Calculated properties

crystal; system; functional; remark; formation energy (charge -1) [eV]
extra H atom at an interstitial site near the amorphous HfO2/amorphous InGaZnO4 interface; 1.7 Å into the amorphous HfO2 from interface 1, bonded to 1 O at charge +1, bonded to 1 O at charge -1, Fermi level at the VBM of amorphous InGaZnO4, against H2 molecules; DFT-HSE06; "one site in one model; the H stays a proton, with its electrons on the stack's own atoms; not checked against measurements"; 2.68
interstitial F in a non-crystalline In-Ga-Zn mixed oxide (In:Ga:Zn = 2:3:1 by moles of metal); fluoride site in the -1 state, F–cation distances 1.98 Å (Ga) and 2.19 Å (In), EF at the CB edge, ref. ½F2; HSE06 (relaxed in HSE06); "a learned potential made the glass; not checked against measurements; one site in one model"; -3.32